layered hexagonal AlN (layers constrained to be planar) co-doped with 8.33% Ca on the cation sublattice and 8.33% O on the anion sublattice, 0 GPa, Al44Ca4N44O4 quasirandom supercell, single configuration by HSE06 on r2SCAN+rVV10 geometries (remark: not checked against measurements) → energy relative to the wurtzite phase 205.7 meV per formula unit